crystal  space group  case  functional  remark  density of electronic states g(E) within roughly 0.4 eV on either side of the Fermi level [states/eV per atom]
Sm-type Li  -  Au substitutional (site 1 of 2), sublattice concentration 1/48  DFT-PBEsol  -  0.461
GaAl11  Amm2, No. 38  neutral Al vacancy (site 7 of 8), 36-atom supercell  DFT (LDA)  -  0.372
Li2Ag3Au3  P-6m2, No. 187  Ga-on-Li substitution (site 2 of 2), 25% Ga doping  PBE+D4  doubtful: the k-mesh, or the interpolation on it, may be too coarse  0.300
TaMoN  P4/nmm, No. 129  F-on-N substitution, sublattice concentration 1/8  DFT-PBE  -  0.341
HfZr2Ti3N6  P3m1, No. 156  O-on-N substitution (site 2 of 6), 16.7% O doping  DFT-PBEsol  -  0.383
VCo4Ni3Si4  Pm, No. 6  -  DFT-r2SCAN  -  0.778
Hf4CN3  Pm-3m, No. 221  -  optB88-vdW  -  0.277
LuOs3B2  P6/mmm, No. 191  -  DFT-r2SCAN  -  0.548
LaRu3C2  P6/mmm, No. 191  -  DFT-PBE  -  0.396
InGa2SbAs2  P3m1, No. 156  neutral antisite Ga on the As sublattice (next to 3 Ga and 1 In), 24-atom supercell  DFT-PBEsol  -  0.235
D019 Mg3Cd  -  neutral C interstitial defect, 24-atom supercell  r²SCAN+D3(BJ)  doubtful  0.363
MoReS2Te2  Imm2  neutral Re interstitial, 24-atom cell  DFT-r2SCAN  -  0.345